DFT results

Within rev-vdW-DF2, the band of the antisymmetric O-H stretch of hydrogen-bonded OH2 bonded to La (one mode per cell) at the reacting site before the step La-O-H* + HfCl4 → La-O-HfCl3* + HCl (earlier: LaCp3 binds at O-H and loses Cp as CpH, then H2O replaces the grafted group's Cp with OH, releasing CpH (twice)) on α-cristobalite SiO2(101) with a single-silanol density of 4.9 nm⁻² (in-plane cell area of 1.6 nm²) (remark: such values missed their lab check in r2SCAN+rVV10; other bonds also changed, which the equation doesn't show) is found to have a harmonic wavenumber of 3545 cm^-1.